At the PET-MAD-S 1.6 (machine-learned potential) level, Hf₂N₂S (#194) shows a shear modulus (Hill average) of 61.86 GPa, a Young's modulus (Hill average) of 165.4 GPa, an elastic constant C11 of 270.3 GPa, an elastic constant C12 of 169.0 GPa, an elastic constant C13 of 93.40 GPa and an elastic constant C33 of 275.8 GPa.
According to MACE-MPA-0 (machine-learned potential), MgZr₃As (magnesium zirconium arsenide) (#221) has a shear modulus (Hill average) of 29.84 GPa, a Young's modulus (Hill average) of 79.65 GPa, an elastic constant C11 of 198.8 GPa, an elastic constant C12 of 20.93 GPa, an elastic constant C44 of 11.29 GPa and a Poisson's ratio (Hill average) of 0.335.
At the PET-OMat-S (machine-learned potential) level, NbCo₂B₄ (niobium cobalt boride) (#71) shows a shear modulus (Hill average) of 172.9 GPa, a Young's modulus (Hill average) of 431.4 GPa, a Poisson's ratio (Hill average) of 0.248, a longitudinal speed of sound in a polycrystal of 8.555 km/s, a transverse speed of sound in a polycrystal of 4.954 km/s and an elastic Debye temperature of 800.5 K.
According to MACE-MPA-0 (machine-learned potential), intermetallic ZrIrRhIn (#119) has a shear modulus (Hill average) of 73.89 GPa, a Young's modulus (Hill average) of 195.8 GPa, an elastic constant C11 of 261.5 GPa, an elastic constant C12 of 116.1 GPa, an elastic constant C13 of 168.8 GPa and an elastic constant C33 of 255.8 GPa.
According to PBEsol, Na3As (Pm-3m) has a shear modulus (Hill average) of 5.60 GPa, a Young's modulus (Hill average) of 14.57 GPa, an elastic constant C11 of 35.52 GPa, an elastic constant C12 of 0.56 GPa and an elastic constant C44 of 1.95 GPa.
At the PET-OMat-S (machine-learned potential) level, intermetallic TaNb₇Pt₄ (#107) shows a shear modulus (Hill average) of 51.81 GPa, a Young's modulus (Hill average) of 142.7 GPa, a highest zone-centre vibration of the computed cell of 224.2 cm⁻¹, an energy of mixing from Nb2Pt and Ta2Pt in the P4/nmm structure of 5.962 meV/atom, a Poisson's ratio (Hill average) of 0.377 and a longitudinal speed of sound in a polycrystal of 4.546 km/s.
At the PET-OMAD-S (machine-learned potential) level, Nb₂W₂C₃ (niobium tungsten carbide) (#160) shows a shear modulus (Hill average) of 103.8 GPa, a Young's modulus (Hill average) of 278.3 GPa, an elastic constant C11 of 468.8 GPa, an elastic constant C12 of 181.6 GPa, an elastic constant C13 of 215.2 GPa and an elastic constant C33 of 455.5 GPa.
According to SevenNet-l3i5 (machine-learned potential), La₂ZnGe (lanthanum zinc germanide) (#225) has a shear modulus (Hill average) of 18.62 GPa, a Young's modulus (Hill average) of 50.45 GPa, an elastic constant C11 of 71.96 GPa, an elastic constant C12 of 50.78 GPa, an elastic constant C44 of 27.17 GPa and a Poisson's ratio (Hill average) of 0.355.
At the LDA level, In₄PAs₃ (#121) shows a shear modulus (Hill average) of 29.30 GPa, a Young's modulus (Hill average) of 76.13 GPa, an elastic constant C11 of 88.41 GPa, an elastic constant C12 of 50.47 GPa, an elastic constant C13 of 50.54 GPa and an elastic constant C33 of 88.36 GPa.
According to PET-OMAD-S (machine-learned potential), Ta₆C₅ (tantalum carbide) (#12) has a shear modulus (Hill average) of 138.1 GPa, a Young's modulus (Hill average) of 351.5 GPa, a Poisson's ratio (Hill average) of 0.272, a longitudinal speed of sound in a polycrystal of 5.482 km/s, a transverse speed of sound in a polycrystal of 3.067 km/s and an elastic Debye temperature of 446.7 K.
According to PET-OMAD-S (machine-learned potential), Ag2AlBTe3Se (P1) has a shear modulus (Hill average) of 19.10 GPa, a Young's modulus (Hill average) of 51.48 GPa, a highest zone-centre vibration of the computed cell of 521.2 cm⁻¹, an energy of mixing from Ag2AlBSe4 and Ag2AlBTe4 in the I-4 structure of 7.486 meV/atom, a Poisson's ratio (Hill average) of 0.348 and a longitudinal speed of sound in a polycrystal of 3.736 km/s.
According to PET-OMAD-S (machine-learned potential), Ga₅Al₂P₃Sb₄ (#160) has a shear modulus (Hill average) of 30.36 GPa, a Young's modulus (Hill average) of 77.83 GPa, an elastic constant C11 of 103.5 GPa, an elastic constant C12 of 39.40 GPa, an elastic constant C13 of 32.78 GPa and an elastic constant C33 of 118.2 GPa.
According to PET-OMAD-S (machine-learned potential), MgHg₂S₃ (magnesium mercury sulfide) (#36) has a shear modulus (Hill average) of 14.93 GPa, a Young's modulus (Hill average) of 41.18 GPa, a Poisson's ratio (Hill average) of 0.379, a longitudinal speed of sound in a polycrystal of 3.593 km/s, a transverse speed of sound in a polycrystal of 1.584 km/s and an elastic Debye temperature of 183.9 K.
At the PBEsol level, Ba₂CN₂BrI (#8) shows a shear modulus (Hill average) of 7.73 GPa, a Young's modulus (Hill average) of 20.91 GPa, a Poisson's ratio (Hill average) of 0.353, a longitudinal speed of sound in a polycrystal of 2.764 km/s and a transverse speed of sound in a polycrystal of 1.316 km/s.
At the SevenNet-0 (machine-learned potential) level, intermetallic LaY₄Au (#123) shows a shear modulus (Hill average) of 7.97 GPa, a Young's modulus (Hill average) of 22.59 GPa, an elastic constant C11 of 61.57 GPa, an elastic constant C12 of 43.58 GPa, an elastic constant C13 of 37.33 GPa and an elastic constant C33 of 54.35 GPa.
At the MACE-MPA-0 (machine-learned potential) level, intermetallic Ag₂Co₅ (#139) shows a shear modulus (Hill average) of 44.66 GPa, a Young's modulus (Hill average) of 120.3 GPa, an elastic constant C11 of 220.7 GPa, an elastic constant C12 of 57.67 GPa, an elastic constant C13 of 120.6 GPa and an elastic constant C33 of 139.8 GPa.
According to MACE-MPA-0 (machine-learned potential), intermetallic RhPtAl₂ (#47) has a shear modulus (Hill average) of 63.53 GPa, a Young's modulus (Hill average) of 172.2 GPa, a Poisson's ratio (Hill average) of 0.355, a longitudinal speed of sound in a polycrystal of 5.227 km/s, a transverse speed of sound in a polycrystal of 2.479 km/s and an elastic Debye temperature of 343.4 K.
According to PET-MAD-S 1.6 (machine-learned potential), Zr2TiAu (P42/mmc) has a shear modulus (Hill average) of 53.50 GPa, a Young's modulus (Hill average) of 138.8 GPa, an elastic constant C11 of 208.2 GPa, an elastic constant C12 of 70.56 GPa, an elastic constant C13 of 66.11 GPa and an elastic constant C33 of 205.3 GPa.
At the PBEsol level, Pb₂MgSnTe₄ (lead magnesium tin telluride) (#99) shows a shear modulus (Hill average) of 26.65 GPa, a Young's modulus (Hill average) of 66.92 GPa, an elastic constant C11 of 79.96 GPa, an elastic constant C12 of 47.38 GPa, an elastic constant C13 of 8.38 GPa and an elastic constant C33 of 122.3 GPa.
At the PET-MAD-S 1.6 (machine-learned potential) level, Rb₂Pt₃Te₄ (rubidium platinum telluride) (#69) shows a shear modulus (Hill average) of 8.61 GPa, a Young's modulus (Hill average) of 22.17 GPa, a Poisson's ratio (Hill average) of 0.287, a longitudinal speed of sound in a polycrystal of 1.994 km/s, a transverse speed of sound in a polycrystal of 1.089 km/s and an elastic Debye temperature of 113.7 K.
According to SevenNet-0 (machine-learned potential), TaTiCN (#187) has a shear modulus (Hill average) of 97.41 GPa, a Young's modulus (Hill average) of 258.5 GPa, an elastic constant C11 of 427.0 GPa, an elastic constant C12 of 159.5 GPa, an elastic constant C13 of 124.0 GPa and an elastic constant C33 of 580.9 GPa.
According to MACE-MPA-0 (machine-learned potential), intermetallic Ba₂PtCu (#38) has a shear modulus (Hill average) of 15.73 GPa, a Young's modulus (Hill average) of 40.21 GPa, a Poisson's ratio (Hill average) of 0.278, a longitudinal speed of sound in a polycrystal of 2.696 km/s, a transverse speed of sound in a polycrystal of 1.495 km/s and an elastic Debye temperature of 157.1 K.
According to PET-OMAD-S (machine-learned potential), NaAgS (sodium silver sulfide) (#129) has a shear modulus (Hill average) of 21.65 GPa, a Young's modulus (Hill average) of 56.10 GPa, an elastic constant C11 of 79.96 GPa, an elastic constant C12 of 23.73 GPa, an elastic constant C13 of 31.98 GPa and an elastic constant C33 of 76.99 GPa.
At the PBEsol level, Cs2PtF6 (Fm-3m) shows a shear modulus (Hill average) of 7.38 GPa, a Young's modulus (Hill average) of 19.35 GPa, an elastic constant C11 of 27.15 GPa, an elastic constant C12 of 12.07 GPa and an elastic constant C44 of 7.27 GPa.
At the PET-OMAD-S (machine-learned potential) level, Sc₂CuSi₂ (scandium copper silicide) (#127) shows a shear modulus (Hill average) of 74.32 GPa, a Young's modulus (Hill average) of 179.5 GPa, an elastic constant C11 of 172.8 GPa, an elastic constant C12 of 54.92 GPa, an elastic constant C13 of 70.56 GPa and an elastic constant C33 of 186.7 GPa.
At the PET-OMAD-S (machine-learned potential) level, intermetallic TaWRu₆ (#123) shows a shear modulus (Hill average) of 144.9 GPa, a Young's modulus (Hill average) of 373.9 GPa, an elastic constant C11 of 429.7 GPa, an elastic constant C12 of 231.2 GPa, an elastic constant C13 of 231.0 GPa and an elastic constant C33 of 425.9 GPa.
According to SevenNet-0 (machine-learned potential), CaGd₂InS (calcium gadolinium indium sulfide) (#123) (remark: not the ground state) has a shear modulus (Hill average) of 21.28 GPa, a Young's modulus (Hill average) of 57.53 GPa, an elastic constant C11 of 144.6 GPa, an elastic constant C12 of 37.86 GPa, an elastic constant C13 of 27.71 GPa and an elastic constant C33 of 113.6 GPa.
At the PBEsol level, GaAlIn₃BAs₆ (#8) shows a shear modulus (Hill average) of 33.48 GPa, a Young's modulus (Hill average) of 85.88 GPa, a highest zone-centre vibration of the computed cell of 583.3 cm⁻¹, an energy of mixing from GaAl4BAs6 and GaIn4BAs6 in the Cm structure of -12.64 meV/atom, a Poisson's ratio (Hill average) of 0.283 and a Vickers hardness (empirical estimate) of 5.055 GPa.
At the PET-OMat-S (machine-learned potential) level, V5Al (P4/mmm) shows a shear modulus (Hill average) of 40.39 GPa, a Young's modulus (Hill average) of 111.6 GPa, an elastic constant C11 of 238.9 GPa, an elastic constant C12 of 121.1 GPa, an elastic constant C13 of 114.6 GPa and an elastic constant C33 of 231.2 GPa.
At the PBEsol level, Sn5SeTe4 (C2/m) shows a shear modulus (Hill average) of 30.51 GPa, a Young's modulus (Hill average) of 75.70 GPa, a highest zone-centre vibration of the computed cell of 121.7 cm⁻¹, a Poisson's ratio (Hill average) of 0.240, a longitudinal speed of sound in a polycrystal of 3.697 km/s and a transverse speed of sound in a polycrystal of 2.161 km/s.
According to PET-OMat-S+D3(BJ) (machine-learned potential), BaAl2S2Se2 (Cccm) has a shear modulus (Hill average) of 20.05 GPa, a Young's modulus (Hill average) of 50.28 GPa, a Poisson's ratio (Hill average) of 0.254, a longitudinal speed of sound in a polycrystal of 4.081 km/s, a transverse speed of sound in a polycrystal of 2.344 km/s and an elastic Debye temperature of 258.8 K.
According to PET-OMat-S (machine-learned potential), PbMgC2O6 (R-3) has a shear modulus (Hill average) of 33.44 GPa, a Young's modulus (Hill average) of 88.14 GPa, an elastic constant C11 of 170.7 GPa, an elastic constant C12 of 65.79 GPa, an elastic constant C13 of 54.48 GPa and an elastic constant C33 of 85.19 GPa.